First-principles data

| formula | system | theory | remark | thermochemical threshold energy at 0 K [eV] |
|---|---|---|---|---|
| gas-phase ion-pair formation e⁻ + GaH2(NHMe) → GaH(NHMe)⁺ + H⁻ + e⁻ | - | CCSD(T)//ωB97X-D3(BJ) | not checked against measurements | 9.46 |
| dissociative attachment process e + PdOF → F⁻ + PdO in the gas phase | - | B2GP-PLYP-D3(BJ)//ωB97X-D3(BJ) | not checked against measurements | 0.52 |
| gas-phase ion-pair formation e⁻ + Hf(MeCp)(NMe2)2 → Hf(MeCp)(NMe2)⁺ (rearranged) + NMe2⁻ + e⁻ | - | r2SCAN-D4//ωB97X-D3(BJ) | not checked against measurements | 8.75 |
| the gas-phase dissociative electron attachment e⁻ + InCl2(NHtBu) → InCl2 + NHtBu⁻ | - | B2GP-PLYP-D3(BJ)//ωB97X-D3(BJ) | not checked against measurements | 2.04 |
| HfCl4⁻/HfCl4(thf) DEA channel (gas phase, intact THF as the neutral fragment) | thf: tetrahydrofuran | B2GP-PLYP-D3(BJ)//ωB97X-D3(BJ) | not checked against measurements | 0.00 |
| gas-phase DEA pathway from IrCl(NH2) to the fragment anion NH2⁻ and its neutral counterpart IrCl | - | CCSD(T)//ωB97X-D3(BJ) | not checked against measurements; a ground state's spin is unsure; spin-contaminated | 2.83 |
| gas-phase dissociative electron attachment e⁻ + Co(EtCp)2 → Co(EtCp)⁻ + EtCp | - | r2SCAN-D4//ωB97X-D3(BJ) | not checked against measurements | 3.06 |
| the gas-phase dissociative electron attachment e⁻ + GaMe2(SH) → GaMe(SH) + CH3⁻ | - | B2GP-PLYP-D3(BJ)//ωB97X-D3(BJ) | not checked against measurements | 3.19 |
| gas-phase dissociative electron attachment e⁻ + PGMEA → CH3OCH2CH(O)CH3 + CH3CO⁻ | parent molecule: 1-methoxy-2-propyl acetate | B2GP-PLYP-D3(BJ)//ωB97X-D3(BJ) | not checked against measurements | 3.93 |
| gas-phase ion-pair formation e⁻ + Ga(OiPr) → Ga⁺ + OiPr⁻ + e⁻ | - | PBE0-D3(BJ)//ωB97X-D3(BJ) | not checked against measurements | 8.39 |
| gas-phase electron-impact dissociative ionization In(OH)3 + e⁻ → OH⁺ + In(OH)2 + 2e⁻ | - | CCSD(T)//ωB97X-D3(BJ) | not checked against measurements | 16.54 |
| gas-phase ion-pair formation e⁻ + ReO2(OMe) → ReO2⁻ + OCH3⁺ (rearranged) + e⁻ | - | r2SCAN-D4//ωB97X-D3(BJ) | not checked against measurements | 9.87 |